DFT results

amorphous HfO2 with 6.7 OH per nm², reaction O-H* + Hf(NEtMe)4 → O-Hf(NEtMe)3* + HNEtMe (Hf(NEtMe)4 = tetrakis(ethylmethylamido)hafnium) at a full inhibitor layer of bis(dimethylamino)dimethylsilane (bound by SiMe2(NMe2)2 + H* → SiC4H12N* + C2H7N; 1.7 per nm²), 1.19 nm² cell / r2SCAN+rVV10 (remark: not checked against measurements; a surface atom is drawn up, over an unknown barrier; an unconfirmed saddle; one patch of a glass that a learned potential made) / transition-state energy (relative to the separated reactants) 0.76 eV / shift of the transition-state energy by the inhibitor (inhibited less uninhibited surface, each at its best site) 2.92 eV
clean Cu(111), reaction RuO4 → RuO3* + O* at a full inhibitor layer of 1-octanethiol (bound by OctSH → C8H17S* + ½ H2; 6.1 per nm²), less one molecule per cell,, 1.48 nm² surface unit cell / r2SCAN+rVV10 (remark: not checked against measurements; an unconfirmed saddle; its electronic state is in doubt) / transition-state energy (relative to the separated reactants) -2.65 eV / activation barrier (from the adsorbed state) 0.53 eV / shift of the transition-state energy by the inhibitor (inhibited less uninhibited surface, each at its best site) 0.16 eV
OH-terminated amorphous SiO$_2$ (4.1 OH nm⁻²), reaction O-H* + LaCp3 → O-La(C5H5)2* + CpH (LaCp3 = tris(cyclopentadienyl)lanthanum) at a full inhibitor layer of (dimethylamino)trimethylsilane (bound by SiMe3(NMe2) + H* → SiC3H9* + C2H7N; 2.8 per nm²), 1.45 nm² surface unit cell / HSE06-D3(BJ)//r2SCAN+rVV10 (remark: not checked against measurements; a spectator ligand has slipped on or left its metal; one patch of a glass that a learned potential made; the slab has a lower form) / transition-state energy (relative to the separated reactants) 2.20 eV / shift of the transition-state energy by the inhibitor (inhibited less uninhibited surface, each at its best site) 3.02 eV / reaction energy (from the separated reactants to the adsorbed products) 1.71 eV
OH-terminated amorphous Al$_2$O$_3$ (7.2 OH nm⁻²), reaction Mo(CO)6 → Mo(CO)5* + CO at a full inhibitor layer of octylphosphonic acid (bound by OctPO3H2 → OctPO3H2*; 4.5 per nm²), 1.11 nm² surface unit cell / r2SCAN+rVV10 (remark: not checked against measurements; a structure isn't fully relaxed; from a constrained structure, not a true saddle; one patch of a glass that a learned potential made; the reference layer relaxed to a lower form; the slab has a lower form) / transition-state energy (relative to the separated reactants) 5.98 eV / activation barrier (from the adsorbed state) 6.50 eV
amorphous WO$_3$ with an OH density of 4.1 nm⁻², as a model of native W oxide, reaction O-H* + MoCl5 → O-MoCl4* + HCl at a full inhibitor layer of ethanol (bound by EtOH + OH* → C2H5O* + H2O; 3.4 per nm²), less one molecule per cell,, 1.46 nm² surface unit cell / optB88-vdW//r2SCAN+rVV10 (remark: not checked against measurements; a lower path may exist; from a constrained structure, not a true saddle; one patch of a glass that a learned potential made; the products lie above the transition state) / transition-state energy (relative to the separated reactants) -0.05 eV / shift of the transition-state energy by the inhibitor (inhibited less uninhibited surface, each at its best site) 0.33 eV
clean Ru(0001), reaction Ru(tmm)(CO)3 → C7H5O3Ru* + H* (by C-H scission; Ru(tmm)(CO)3 = tricarbonyl(trimethylenemethane)ruthenium) at a full inhibitor layer of (3-aminopropyl)triethoxysilane (bound by APTES → SiC9H22NO3* + ½ H2; 1.3 per nm²), 1.57 nm² surface unit cell / rev-vdW-DF2//r2SCAN+rVV10 (remark: not checked against measurements) / transition-state energy (relative to the separated reactants) 0.09 eV / activation barrier (from the adsorbed state) 0.57 eV / shift of the transition-state energy by the inhibitor (inhibited less uninhibited surface, each at its best site) 3.12 eV / reaction energy (from the separated reactants to the adsorbed products) -0.60 eV
clean Co(0001), reaction [C4H9S]* + CoCp(CO)2 → [C4H9S]Co(C5H5)(CO)* + CO (CoCp(CO)2 = dicarbonyl(cyclopentadienyl)cobalt) at a full inhibitor layer of butanethiol (bound by BuSH → C4H9S* + ½ H2; 6.1 per nm²), 1.47 nm² surface unit cell / optB88-vdW//r2SCAN+rVV10 (remark: not checked against measurements; from a constrained structure, not a true saddle) / transition-state energy (relative to the separated reactants) 4.36 eV / activation barrier (from the adsorbed state) 4.83 eV
hydroxylated m-ZrO$_2$($\bar{1}$11) with 4.5 bridging OH/nm², reaction Ru(acac)3 → Ru(acac)2* + acac* (Ru(acac)3 = tris(acetylacetonato)ruthenium), 1.33 nm² surface unit cell / r2SCAN+rVV10 (remark: this method missed its lab check on barriers) / transition-state energy (relative to the separated reactants) -0.50 eV